Crystal, Space group, Case, Theory, Mean density of states in a window of roughly ±0.4 eV centred on E_F [states/eV per atom]
rhombohedral TiCoPd3Si10, "R3m, no. 160", -, AM05, 0.417
AlB2N3, P3m1, at 4 GPa, LDA, 0.280